| formula | space group | case | functional | remark | energy difference ΔE with respect to the R-3 ordered configuration [meV/atom] |
|---|---|---|---|---|---|
| InTlF6 | P3 | - | HSE06 | - | -0.968 |
| CdLa2MnO6 | R3, no. 146 | R3 order with 57% unlike pairs | HISS | doubtful: it includes the strain energy of another functional's geometry | 72.86 |
| CrGaF6 | P3, no. 143 | - | vdW-DF2 | doubtful: it includes the strain energy of another functional's geometry | -0.411 |
| BiInF6 | P-3 | - | HSE06 | doubtful: it relaxed to a cell whose proportions differ from the given one's by over 8% | 7.151 |